[r2SCAN+U] Fe3V(PO4)6 in R3: iron 3d density of states at the Fermi energy per eV per iron atom = 0.092, vanadium 3d density of states at the Fermi energy per eV per vanadium atom = 0.041, phosphorus 3p density of states at the Fermi energy per eV per phosphorus atom = 0.005, oxygen 2p density of states at the Fermi energy per eV per oxygen atom = 0.37
[HSE06 hybrid DFT] Gd3CuSiS7 in P6_3: calculated direct gap Eg^dir = 2.79 eV
[r2SCAN+rVV10 shifted to the HSE06 gap] Ca3HoSb3 in Cc (remark: 4f levels left out): calculated excess of the optical onset over the energy gap = 0.32 eV, direct absorption onset at α = 10 μm⁻¹ = 1.66 eV, linear absorption coefficient (direct transitions, 589 nm) = 36 per μm, ideal solar cell efficiency for a 0.5 μm thick absorber with direct absorption only = 22.3 %
[r2SCAN meta-GGA] Sr6In2P in P2_1/c: In atomic magnetic moment μ(In) = -0.06 μ_B